{"compound": "MgCdSe2", "space_group": "I-42d", "system": "(110) surface, 6.4 Å film", "method": "PBE0@PBE", "electron affinity [eV]": 3.20}
{"compound": "antifluorite Mg2Ge", "space_group": "Fm-3m", "system": "(111) surface, 14.8 Å film", "method": "HSE06@PBE", "electron affinity [eV]": 2.63}